Simulation summary

| Compound | Theory | Remark | Δ‡H at 298 K (doublet PES, referenced to separated reactants) [kJ/mol] |
|---|---|---|---|
| gas-phase abstraction reaction of B(CH3)3 with CH3 to give B(CH2)(CH3)2 and CH4 | r2SCAN-D4//ωB97X-D3(BJ) | the same calculation in ωB97M-V missed its lab check on activation energies | 23.8 |